Computed values

Compound & System & Functional & Remark & Cartesian force constant between the bond's two atoms (along the bond) [eV/Å²] \\
\hline
saturated AlN(10-10) with one Al–NH₂ bond per topmost Al and one N–H bond per topmost N & band of the antisymmetric N-H stretch of weakly hydrogen-bonded NH2 bonded to Al and Hf (one mode per cell) at the reacting site after the step N-H* + Hf(NEtMe)4 → N-Hf(NEtMe)3* + HNEtMe, 0.9 nm² cell & r2SCAN+rVV10 & noisy force constants; the product may have lower forms & 37.9 \\